Calculated properties

Crystal; System; Method; Remark; Result
a-SiO₂ with an OH site density of 4.1 sites/nm²; "reaction Ru(acac)2(CO)2 → Ru(acac)2(CO)* + CO (Ru(acac)2(CO)2 = bis(acetylacetonato)dicarbonylruthenium) at a full inhibitor layer of (dimethylamino)trimethylsilane (bound by SiMe3(NMe2) + H* → SiC3H9* + C2H7N; 2.8 per nm²), less one molecule per cell,, 1.45 nm² slab cell, gas phase at 10 Pa"; transition-state theory on r2SCAN+rVV10; "not checked against measurements; an unconfirmed saddle; crowded by its periodic images; one patch of a glass that a learned potential made; the slab has a lower form; with estimated vibrations"; "log10 A (s⁻¹), reaction from the adsorbed state, 250 °C 11.0; log10 of the rate constant from the adsorbed state in s⁻¹ at 250 °C -8.6"
perovskite cell of 8 CaTiO₃ units with co-substitution of 1 Ti by Sc and 1 O by F; lowest-energy configuration found, zero stress, space group P1, pseudocubic axes a ≤ b ≤ c, single-domain response at 0 K and constant strain; r2SCAN+rVV10 with PBEsol's Born charges and ε∞; "this method missed its lab check; functionals disagree on how polar it is; the cell is polar, so this may be a frozen ferroelectric's response; r2SCAN+rVV10 overestimates undoped CaTiO3's permittivity"; "lowest principal static k-value 118; intermediate principal static dielectric constant 137; highest principal value of the static permittivity tensor 239"